carborundum (SiC) (P6_3/mmc, No. 194) by r²SCAN (remark: doubtful: it includes the strain energy of another functional's geometry) => total-energy difference E − E_R3m 861.3 meV atom⁻¹